r²SCAN gives the Zn-Zn pair (Zn$_\text{Sn}$–Zn$_\text{Sn}$) in cassiterite (SnO$_{2}$) (remark: the host may rearrange around Zn_Sn–Zn_Sn(-2)) a (3-/2-) charge transition level above the VBM of 1.11 eV.
DD-RSH-CAM predicts that a vacancy on the S sublattice in GeSiS$_{3}$ (P2$_{1}$/c, no. 14) (4e Wyckoff site, (x, y, z) = (0.51, 0.74, 0.8)) (remark: further charges may be stable) has a (0/2+) charge transition level above the VBM of 1.49 eV, a (0/2+) charge transition level below the CBM of 1.78 eV, a (2-/0) charge transition level above the VBM of 2.50 eV and a (2-/0) charge transition level below the CBM of 0.77 eV.
r2SCAN+rVV10 with HSE06 band edges predicts that O vacancy in anti-Ruddlesden-Popper Ba4Sb2O (I4/mmm) (remark: further charges may be stable; The perfect crystal gains by a distortion that a defect or a carrier set off in another calculation, so it is probably unstable at 0 K, and these numbers are for the undistorted form) has a (+/2+) charge transition level above the VBM of 0.20 eV and a (+/2+) charge transition level below the CBM of 0.96 eV.
HSE06 predicts that substitutional F on the S site in hafnium sulfide HfS$_{2}$ (Fd$\bar{3}$m, no. 227) has a (0/+) charge transition level above the VBM of 1.43 eV and a (0/+) charge transition level below the CBM of 0.00 eV.
DD-RSH-CAM gives O vacancy in Hf3ZrO8 (P-1) (site 2i at 0.43 0.35 0.83) (remark: further charges may be stable) a (+/2+) charge transition level above the VBM of 4.25 eV, a (+/2+) charge transition level below the CBM of 2.33 eV, a (0/+) charge transition level above the VBM of 4.81 eV and a (0/+) charge transition level below the CBM of 1.77 eV.
r2SCAN with HSE06 band edges gives substitutional S on the F site in Ba$_{3}$Sc(CO$_{3}$)F$_{7}$ (Cmcm, no. 63) (16h position, fractional coordinates 0.12, 0.24, 0.5) (remark: further charges may be stable) a (-/0) charge transition level above the VBM of 2.73 eV and a (-/0) charge transition level below the CBM of 4.42 eV.
HSE06 gives a vacancy on the B sublattice in Cu$_{2}$GaBS$_{4}$ (I$\bar{4}$, no. 82) a (2-/-) charge transition level above the VBM of 1.11 eV, a (2-/-) charge transition level below the CBM of 1.97 eV, a (3-/2-) charge transition level above the VBM of 1.52 eV and a (3-/2-) charge transition level below the CBM of 1.56 eV.
PBE0 predicts that the O-O pair (O$_\text{N}$–O$_\text{N}$) in β-Si$_{3}$N$_{4}$ (remark: the host may rearrange around O_N–O_N(-2); some electrons of O_N–O_N(-3) may be the host's own) has a (3-/2-) charge transition level above the VBM of 5.85 eV.
r2SCAN with HSE06 band edges gives S vacancy in Al2CS (P-4m2) (remark: further charges may be stable) a (+/2+) charge transition level above the VBM of 0.85 eV and a (+/2+) charge transition level below the CBM of 0.34 eV.
DD-RSH-CAM predicts that Al on Zn's site in ZnAl2Se4 (I-4) has a (-/+) charge transition level above the VBM of 3.50 eV and a (-/+) charge transition level below the CBM of 0.41 eV.
HSE06 predicts that antisite Ag on the Cd sublattice in wurtz-stannite Ag$_{2}$CdSiS$_{4}$ (remark: further charges may be stable) has a (-/0) charge transition level above the VBM of 0.18 eV and a (-/0) charge transition level below the CBM of 2.03 eV.
HSE06 predicts that the Zr-Mg pair (Zr$_\text{Sc}$–Mg$_\text{Sc}$) in cubic Sc$_{2}$O$_{3}$ (Ia$\bar{3}$, no. 206) has a (0/+) charge transition level above the VBM of 0.47 eV, a (0/+) charge transition level below the CBM of 5.23 eV, a (2-/0) charge transition level above the VBM of 5.42 eV and a (2-/0) charge transition level below the CBM of 0.27 eV.
HSE06 predicts that substitutional Ag on the Cd site in sodium cadmium chloride Na$_{6}$CdCl$_{8}$ (Fm$\bar{3}$m, no. 225) (remark: further charges may be stable) has a (0/+) charge transition level above the VBM of 0.75 eV, a (0/+) charge transition level below the CBM of 4.85 eV, a (-/0) charge transition level above the VBM of 2.09 eV and a (-/0) charge transition level below the CBM of 3.51 eV.
HSE06 predicts that H at an interstitial site in WO(P$_{2}$O$_{7}$) (C2/m, no. 12) (remark: further charges may be stable) has a (0/+) charge transition level above the VBM of 2.79 eV and a (0/+) charge transition level below the CBM of 0.81 eV.
HSE06 gives substitutional N on the S site in bismuth indium sulfide BiInS$_{3}$ (P2$_{1}$/m, no. 11) (2e Wyckoff site, (x, y, z) = (0.75, 0.25, 0.48)) a (-/3+) charge transition level above the VBM of 0.59 eV and a (-/3+) charge transition level below the CBM of 1.38 eV.
HSE06 gives F on O's site in YScO3 (Ibca) (site 16f at 0.11 0.15 0.87) a (0/+) charge transition level above the VBM of 4.85 eV, a (0/+) charge transition level below the CBM of 0.79 eV, a (-/0) charge transition level above the VBM of 5.22 eV and a (-/0) charge transition level below the CBM of 0.41 eV.
r2SCAN with HSE06 band edges gives a vacancy on the Se sublattice in bismuth ruthenium selenide BiRuSe (P2$_{1}$/c, no. 14) a (2-/-) charge transition level above the VBM of 0.66 eV and a (2-/-) charge transition level below the CBM of 0.28 eV.
HSE06 predicts that a substitutional Sb atom in diamond-cubic Ge (Fd$\bar{3}$m, no. 227) (remark: further charges may be stable) has a (0/+) charge transition level above the VBM of 0.77 eV and a (0/+) charge transition level below the CBM of 0.00 eV. When Ge (Fd-3m) is measured, the defect level below the conduction band is 0.0096 eV (for Sb, donor ground state) and the defect level below the conduction band is 0.01 eV (for Sb, 298 K, donor).
DD-RSH-CAM predicts that substitutional Pb on the Bi site in Bi$_{2}$SiO$_{5}$ (Cmc2$_{1}$, no. 36) has a (-/+) charge transition level above the VBM of 1.59 eV and a (-/+) charge transition level below the CBM of 3.33 eV.
HSE06 predicts that antisite Zn on the Cu sublattice in stannite Cu$_{2}$ZnSnSe$_{4}$ has a (0/+) charge transition level above the VBM of 0.60 eV and a (0/+) charge transition level below the CBM of 0.01 eV.
HSE06 gives P on Si's site in BaSi2O2N2 (Pbcn) a (0/+) charge transition level above the VBM of 4.40 eV and a (0/+) charge transition level below the CBM of 0.03 eV.
HSE06 predicts that a vacancy on the O sublattice in Sr$_{2}$TiO$_{3}$F$_{2}$ (P4/nmm, no. 129) (Wyckoff 4f, x = 0.75, y = 0.25, z = 0.29) (remark: further charges may be stable) has a (+/2+) charge transition level above the VBM of 2.63 eV, a (+/2+) charge transition level below the CBM of 1.33 eV, a (0/+) charge transition level above the VBM of 3.29 eV and a (0/+) charge transition level below the CBM of 0.67 eV.
r2SCAN with HSE06 band edges gives substitutional Tb on the Ag site in AgCu$_{2}$PSe$_{4}$ (I$\bar{4}$2m, no. 121) (remark: further charges may be stable; 4f levels left out) a (+/2+) charge transition level above the VBM of 0.62 eV, a (+/2+) charge transition level below the CBM of 0.63 eV, a (0/+) charge transition level above the VBM of 0.68 eV and a (0/+) charge transition level below the CBM of 0.58 eV.
r2SCAN+rVV10 with HSE06 band edges predicts that interstitial Cd in HgCd3Se4 (P-43m) (remark: further charges may be stable) has a (+/2+) charge transition level above the VBM of 1.04 eV, a (+/2+) charge transition level below the CBM of 0.03 eV, a (0/+) charge transition level above the VBM of 1.06 eV and a (0/+) charge transition level below the CBM of 0.01 eV.
HSE06 gives interstitial Se in Cd$_{4}$TeSe$_{3}$ (P$\bar{4}$3m, no. 215) a (+/2+) charge transition level above the VBM of 0.20 eV, a (+/2+) charge transition level below the CBM of 1.22 eV, a (0/+) charge transition level above the VBM of 0.21 eV and a (0/+) charge transition level below the CBM of 1.21 eV.
r2SCAN with HSE06 band edges gives a vacancy on the Ba sublattice in Ba-Sn compound Ba$_{2}$Sn (Pnma, no. 62) (Wyckoff position 4c at (0.02, 0.25, 0.18)) a (-/0) charge transition level above the VBM of 0.01 eV, a (-/0) charge transition level below the CBM of 0.36 eV, a (2-/-) charge transition level above the VBM of 0.03 eV and a (2-/-) charge transition level below the CBM of 0.34 eV.
HSE06 predicts that F on S's site in CsPrS2 (R-3m) (remark: further charges may be stable; 4f levels left out) has a (0/+) charge transition level above the VBM of 2.96 eV and a (0/+) charge transition level below the CBM of 0.04 eV.
PBE0 predicts that the vacancy-N pair (V$_\text{O}$–N$_\text{O}$) in c-In$_{2}$O$_{3}$ (remark: the host may rearrange around N_O–v_O(+6); N_O–v_O(+6) may not be converged; the host may rearrange around N_O–v_O(+4)) has a (4+/6+) charge transition level above the VBM of 0.84 eV.
HSE06 gives substitutional Be on the B site in Mg$_{8}$B$_{5}$N$_{10}$I (Imma, no. 74) (8h position, fractional coordinates 0, 0.11, 0.1) (remark: further charges may be stable) a (-/0) charge transition level above the VBM of 0.94 eV and a (-/0) charge transition level below the CBM of 2.99 eV.
HSE06 gives substitutional N on the Se site in potassium copper niobium selenide KCu$_{2}$NbSe$_{4}$ (Ama2, no. 40) (Wyckoff position 4b at (0.25, 0.5, 0.5)) a (0/+) charge transition level above the VBM of 0.00 eV, a (0/+) charge transition level below the CBM of 2.21 eV, a (-/0) charge transition level above the VBM of 0.54 eV and a (-/0) charge transition level below the CBM of 1.67 eV.
HSE06 predicts that substitutional La on the Ba site in barium silicide Ba$_{2}$Si (Pnma, no. 62) (Wyckoff position 4c at (0.15, 0.25, 0.58)) (remark: further charges may be stable) has a (0/+) charge transition level above the VBM of 0.30 eV and a (0/+) charge transition level below the CBM of 0.00 eV.
HSE06 gives substitutional Mg on the Sc site in scandium selenide Sc$_{2}$Se$_{3}$ (Fddd, no. 70) (16g site at (0.12, 0.12, 0.38)) a (-/0) charge transition level above the VBM of 0.01 eV and a (-/0) charge transition level below the CBM of 1.44 eV.